Task: estimate the PBE+D3(BJ) result for CrO3 (Ama2, No. 40) (+0.75% uniaxial strain along [001]).
Answer: softest optical mode frequency at q = 0 (negative if unstable) 72.60 1/cm, ⟨ε∞⟩ 4.160 and orientationally averaged refractive index in the long-wavelength limit 2.040
In experiments on CrO3 (Ama2), the refractive index is 1.874 (film, at 564 nm).